monoclinic HfO2 (space group P2_1/c), point defect Ni(Hf), charge -2, spin 1, about C1 symmetry, nucleus: O with 3 Hf at 2.10 to 2.19 Å and 1 Ni at 2.20 Å, 2.2 Å from the atom with the most spin; hybrid DFT (HSE06); l = 1 component of the spin population in the atom's PAW sphere 0.021 electrons
alpha-quartz SiO2 (space group P3221), As on Si's site next to As on Si's site, charge +1, spin 1/2, about C1 symmetry, nucleus: O with 1 Si at 1.65 Å and 1 As at 1.78 Å, 1.78 Å from the atom with the most spin; hybrid DFT (HSE06) (remark: this charge is never the stable one); l = 1 component of the spin population in the atom's PAW sphere 0.195 electrons